Calculated properties

With HSE, we obtain for a nanosheet of ordered PtSTe0.75Se0.25 a calculated band gap of 1.70 eV.